First-principles data

crystal; space group; case; theory; remark; result; experimental value
iridium (Ir); Fm-3m, #225; adsorbed atomic F on the (111) surface, unreconstructed, with the B step (close-packed, with a triangular microfacet), on the vicinal (332) surface with terraces 12.5 Å wide, one F per 8.1 Å of step; RPBE on rescaled PBEsol geometries; the same calculation in r2SCAN+rVV10 missed its lab check; "step binding energy (most stable step site vs. most stable terrace site, positive if the step is favored) 0.54 eV; change in step energy per unit length on moving F from the terrace to the step -66 meV/Å; log10 enrichment factor of the preferred step site over the preferred terrace site from dilute-limit Boltzmann statistics at 25 °C 9.2; log10 enrichment factor of the preferred step site over the preferred terrace site from dilute-limit Boltzmann statistics at 200 °C 5.8; log10 enrichment factor of the preferred step site over the preferred terrace site from dilute-limit Boltzmann statistics at 400 °C 4.1"; -
α-cristobalite SiO2(101) with 4.9 single silanols per nm²; -; loss peak (mostly the O-H stretch of hydrogen-bonded OH bonded to Si) in the infrared difference spectrum (after less before, reacting groups only, field normal to the surface, 20 cm-1 line width) of the step O-MoCl4* + BEt3 → O-MoEtCl3* + BEt2Cl (earlier: MoCl5 binds at O-H and loses Cl as HCl), 1.6 nm² cell; r2SCAN+rVV10; "such values missed their lab check in r2SCAN+rVV10; the product may have lower forms"; vibrational frequency in the harmonic approximation 3634 1/cm; -
the reaction SiH3CH3* → CH3* + SiH3* on Si-terminated PtSi(011) (axes b < a < c) precovered with 6.3 Cl per nm²; -; 1.58 nm² cell; optB88-vdW//rev-vdW-DF2; "the same calculation in rev-vdW-DF2 missed its lab check on clean surfaces' barriers; the surface itself rearranges; only an estimate, as no saddle converged"; "activation barrier relative to the adsorbed reactant 2.21 eV; reverse barrier referenced to the products adsorbed separately 1.86 eV"; -
dissociative electron capture by gaseous ZrF4(AsH3) to form the ZrF4⁻ anion and neutral AsH3; -; -; CCSD(T)//ωB97X-D3(BJ); not checked against measurements; thermochemical threshold at 0 K -0.26 eV; -
Ga-Zn-O in the amorphous phase (Ga:Zn at. ratio 1:2); -; "O vacancy with one H 2.9 Å away (charge 0; as H on metal; the missing O was bonded to 1 Ga and 3 Zn; the metals nearest to the vacant site are Zn at 1.7 Å, Zn at 1.9 Å, Ga at 3.4 Å, Zn at 3.4 Å and Ga at 3.6 Å)"; r2SCAN; "not checked against measurements; a learned potential made the glass; this form is never the stable one in HSE06"; "standard deviation of the complete electron paramagnetic resonance line shape from hyperfine coupling to indium, gallium and hydrogen nuclei 1.7 mT; rms width of the whole ESR spectrum from In, Ga and H hyperfine coupling with the dominant nucleus omitted 1.3 mT; spin PR (fraction of the ~160-atom supercell) 0.046"; -
AlH(CH3)2Cl* + Cu* → Al(CH3)2Cl* + CuH* on η2-CuAl(001) (axes b < c < a) with mixed Al/Cu termination; -; -; harmonic transition-state theory on r2SCAN+rVV10//rev-vdW-DF2; "the same calculation in rev-vdW-DF2 missed its lab check on barriers; the saddle is only one stage's, and another may be higher; DFT didn't follow the whole path"; "log10 of the forward rate coefficient in s⁻¹ per surface site at 200 °C, for unit coverages of the reactants 10.3; log10 of the forward rate coefficient in s⁻¹ per surface site at 300 °C, for unit coverages of the reactants 10.7; log10 of the forward rate coefficient in s⁻¹ per surface site at 400 °C, for unit coverages of the reactants 10.9; log₁₀(k_−1/s⁻¹), reverse step, per site with θ = 1 for each reacting adsorbate, T = 300 °C 4.8"; -
2H-aluminum nitride; -; defect pair of substitutional carbon on the nitrogen site and substitutional magnesium on the aluminum site, charge 0, spin 1, about Cs symmetry, nucleus: Al with 3 N at 1.85 to 1.88 Å and 1 C at 2.01 Å, 2.01 Å from the atom with the most spin, mean of 2 alike; r2SCAN on HSE06 geometries; "the ground state is unsure; the isotropic part lacks core polarization"; "²⁷Al isotropic hyperfine coupling constant -6.82 MHz; ²⁷Al dipolar hyperfine coupling b (A∥ = a_iso + 2b) 6.37 MHz"; -
HfO2; Pca21; Si on Hf's site next to Si on Hf's site, charge +1, spin 1/2, about C1 symmetry, nucleus: Hf with 7 O at 2.09 to 2.26 Å, 3.71 Å from the atom with the most spin; HSE06; "a lower, rearranged state exists; the electron may be partly the host's own; the isotropic part lacks core polarization"; "isotropic hyperfine coupling constant of ¹⁷⁷Hf -4.22 MHz; ¹⁷⁷Hf anisotropic hyperfine parameter b (A∥ = a + 2b) 0.23 MHz"; -
B4 zinc oxide; -; substitutional iron on the zinc site, net spin 5 μB at charge +1 and 4 μB at charge 0; HISS; this method missed its lab check; "(+/0) defect level above the top of the valence band 2.65 eV; (+/0) defect level below the bottom of the conduction band 0.81 eV"; ZnO (P63mc): defect level below the conduction band = 1.4 eV (single crystal, for Fe, deep donor, Fe3+ to conduction band, optical ionisation threshold)
one F atom replacing one O atom in a-InGaZnO4; -; at an O site originally bonded to Ga at 1.82 Å, In at 2.10 Å, In at 2.11 Å; HISS; "a learned potential made the glass; not checked against measurements; one site in one model"; Fermi level, counted upwards from the conduction band minimum, at which the ion takes two electrons and parts into a neutral O vacancy and a distant ion (charge +1) 0.22 eV; -
gas-phase protolysis MoH2Cp2 + (CH3)2NNH2 → MoH(CH3N(CH3)NH)Cp2 + H2; -; -; transition-state theory with Eckart tunneling on r2SCAN-D4//ωB97X-D3(BJ); the same calculation in ωB97M-V missed its lab check on rates; "log10 rate constant (cm3 molecule-1 s-1, 100 °C, high-P limit) -49.3; log10 rate constant (cm3 molecule-1 s-1, 200 °C, high-P limit) -42.2; log10 rate constant (cm3 molecule-1 s-1, 300 °C, high-P limit) -37.5; log10 rate constant (cm3 molecule-1 s-1, 400 °C, high-P limit) -34.1"; -
(110) surface of molybdenum with a 2×1 superstructure of oxygen in threefold hollows at half-monolayer coverage; -; "surface Mo atom (bonded to O and 10 Mo, and to Cl of the adsorbate; 1.1 Å below the adsorbate-free surface's top heavy atom) beside intact adsorbed MoOCl4, coverage 0.89 per nm²"; RPBE ΔSCF on r2SCAN+rVV10 geometries; "its lab check passed, but had no case like this; partly dissociated, with a bond stretched by over 18%; at best metastable, as a reacted form is lower"; "Mo 3d5/2 core-level binding energy relative to EF (calibrated against one experimental peak) 228.16 eV; Mo 3d5/2 binding energy shift relative to the substrate peak 0.26 eV"; -